r²SCAN+rVV10 predicts that Al$_{2}$Ag$_{2}$Te$_{3}$S [C2, monoclinic] has a bulk modulus of 52 GPa.
r²SCAN+U gives V$_{4}$SnO$_{9}$ [P4/n, tetragonal] a bulk modulus of 54 GPa.
r²SCAN+rVV10 gives Sn$_{2}$Ag$_{3}$Si$_{3}$P$_{6}$ [I$\bar{4}$3m, cubic] a bulk modulus of 80 GPa.
r²SCAN gives InPt$_{2}$Sc [Fm$\bar{3}$m, cubic] a bulk modulus of 158 GPa.